Simulation summary

- Ru3TiAl2 (space group P-3m1, No. 164): DFT (r2SCAN) longitudinal sound speed in the polycrystalline material 6.822 km s⁻¹, polycrystalline transverse sound velocity 3.765 km s⁻¹, Debye temperature from elastic wave velocities 522.5 K
- PdNi2InSb (space group P3m1), at 10 GPa: hybrid DFT (HSE06) atomic volume 15 Å³ per atom
- WC-type MoP: DFT (r2SCAN) mean density of states in a window of roughly ±0.2 eV centred on EF 0.376 states/eV per atom, Fermi-surface average of vF 6.357 10⁵ m/s, direction-averaged Drude plasma frequency 5.497 eV, free-carrier plasma energy in the ab plane 5.195 eV, unscreened plasma frequency along c 6.055 eV, ρ0λ averaged over transport directions 11.44 10⁻¹⁶ Ω m²
- Na2SnZrSe4 (space group P2/m, No. 10): rSCAN (remark: doubtful: it includes the strain energy of another functional's geometry) ΔEf -1.2 eV atom⁻¹
- Li2YSbTe4 (space group P2/m, No. 10): r2SCAN+D3(BJ)-ATM (remark: doubtful) average electron effective mass 0.27 m₀
- Ca2SbPtN2 (space group Pmmm, No. 47): DFT (r2SCAN) ΔEf -0.5 eV atom⁻¹
- Au2SnSTe2 (space group P3m1, No. 156): DFT-PBEsol atomic volume 23 Å³ per atom
- Lu3AuO6 (space group P-1): N12 atomic volume 13 Å³ per atom
- Sc3NiGa3Ge2 (space group P-62m): DFT (LDA) atomic volume 16 Å³ per atom
- Zr2PtS4Se2 (space group C2/m): rVV10 directionally averaged hole effective mass (harmonic mean) 0.420 m₀
- ZnIn4Sb4S (space group R3m): r2SCAN+D4+SOC calculated VBM–CBM gap 0.0 eV
- BaCdO2 (space group P3121, No. 152): MACE-MPA-0+D3(BJ) (machine-learned potential) bulk modulus B0 72 GPa
- Hg2OS (space group Cm, No. 8), with the lattice vectors of Cd2OS: r2SCAN+D3(BJ)-ATM calculated VBM–CBM gap 0.0 eV
- Y3SnC (space group Pm-3m, No. 221), with the lattice vectors of Y3PbC: DFT (LDA) calculated VBM–CBM gap 0.0 eV
- ordered Ta0.25Nb0.75P (space group Cm, No. 8): PET-OMAD-S (machine-learned potential) polycrystalline shear modulus in the Voigt-Reuss-Hill approximation 96.63 GPa, E_VRH 246.4 GPa, isotropic Poisson ratio (VRH) 0.275, longitudinal sound speed in the polycrystalline material 6.323 km s⁻¹, polycrystalline transverse sound velocity 3.521 km s⁻¹, Debye temperature from elastic wave velocities 467.8 K
- ordered CdSe0.75Te0.25 (space group R3m, No. 160): DFT (r2SCAN) (remark: without LO-TO splitting) highest optical phonon frequency at Γ 194 cm-1
- HfZr3Ta4N4 (space group I4mm, No. 107): BEEF-vdW atomic volume 15 Å³ per atom
- ZnIn2HfO6 (space group R3, No. 146): DFT (r2SCAN) atomic volume 12 Å³ per atom
- ordered Na0.8Cs0.2I (space group Immm, No. 71): hybrid DFT (HSE06) calculated min. direct gap 4.364 eV
- Sr2CaAl (space group P4mm): DFT-PBEsol C13 15.44 GPa, C33 26.88 GPa, C44 14.32 GPa, direction-averaged Drude plasma frequency 3.245 eV, free-carrier plasma energy in the ab plane 3.206 eV, unscreened plasma frequency along c 3.322 eV
- TaFePtPd (space group I-4m2, No. 119): PET-OMat-S (machine-learned potential) (remark: without LO-TO splitting) highest optical phonon frequency at Γ 187 cm-1
- Sc3IrRh2Ga3 (space group P-62m): hybrid DFT (HSE06) calculated VBM–CBM gap 0.0 eV
- Ag2InGaSe4 (space group I-4, No. 82): DFT (LDA) (remark: doubtful: it includes the strain energy of another functional's geometry) ΔEf -0.3 eV atom⁻¹
- ZrTe3 (space group P21/m): PET-MAD-S 1.6 (machine-learned potential) (remark: doubtful: it includes the strain energy of another functional's geometry) ΔEf -0.8 eV atom⁻¹
- Sn2TiSe4Te2 (space group C2/m), at 6 GPa: SCAN+rVV10 atomic volume 24 Å³ per atom
- Lu3ScS8 (space group P1, No. 1): MACE-MPA-0 (machine-learned potential) lowest zone-centre optic mode frequency (negative when imaginary) 60.61 cm-1
- ScAg2Zn3 (space group P6/mmm, No. 191): HSEsol calculated VBM–CBM gap 0.0 eV
- Ba3MgCd2O6 (space group C2, No. 5): WC average electron effective mass 0.41 m₀
- Ca2CdCuGa6 (space group C222): DFT-PBEsol ΔEf -0.4 eV atom⁻¹
- MgZn2Se3 (space group Cmc21, No. 36): SevenNet-l3i5 (machine-learned potential) (remark: without LO-TO splitting) highest optical phonon frequency at Γ 264 cm-1
- SrMg5Bi4 (space group P-3m1, No. 164): PET-OMat-S+D3(BJ) (machine-learned potential) lowest zone-centre optic mode frequency (negative when imaginary) 34.30 cm-1, average lattice thermal conductivity at room temperature 1.455 W/m-K, κph(300 K) perpendicular to the c axis 1.284 W/m-K, c-axis lattice thermal conductivity at room temperature 1.798 W/m-K, mean phonon thermal conductivity κph at room temperature, excluding phonon-isotope scattering 1.457 W/m-K
- ordered AlP0.5Sb0.5 (space group R3m, No. 160): HISS+SOC calculated VBM–CBM gap 1.0 eV